Compound	System	Theory	Remark	lg(k_upper / s⁻¹) at 300 °C, 100 Pa of N2
gas-phase reaction Ir(Me-amd)(CO)2 → Ir(CO)2 + Me-amd	Me-amd: N,N'-dimethylacetamidinate	a collision-limit estimate on ωB97M(2)//PBE0-D3(BJ) with Lindemann falloff	not checked against measurements; spin-orbit coupling is treated only roughly	-21.2
gas-phase reaction CHCF → CHC + F	-	a collision-limit estimate on ωB97M(2)//PBE0-D3(BJ) with Lindemann falloff	not checked against measurements	-36.0
gas-phase reaction SiI3OC(CH3)(CHC(CH3)(O)) → SiI2OC(CH3)(CHC(CH3)(O)) + I	-	a collision-limit estimate on ωB97M(2)//PBE0-D3(BJ) with Lindemann falloff	not checked against measurements	3.6
the gas-phase reaction TiI3 → TiI2 + I	-	a collision-limit estimate on PBE0-D3(BJ) with Lindemann falloff	not checked against measurements	-12.0
gas-phase reaction WOBr4 → WOBr3 + Br	-	a collision-limit estimate on ωB97M(2)//PBE0-D3(BJ) with Lindemann falloff	not checked against measurements	-2.6
gas-phase reaction Rh(hfac)(CO)2 → Rh(CO)2 + hfac	hfac: hexafluoroacetylacetonate	a collision-limit estimate on ωB97M(2)//PBE0-D3(BJ) with Lindemann falloff	not checked against measurements	-19.4
gas-phase reaction Al(CH3CH(CH2)CH3)I2 → Al(CH3CHCH2)I2 + CH3	-	a collision-limit estimate on ωB97M(2)//PBE0-D3(BJ) with Lindemann falloff	not checked against measurements	-11.6
the gas-phase reaction WOCl3 → WOCl2 + Cl	-	a collision-limit estimate on CCSD(T)//PBE0-D3(BJ) with Lindemann falloff	not checked against measurements; a ground state's spin is unsure	-16.3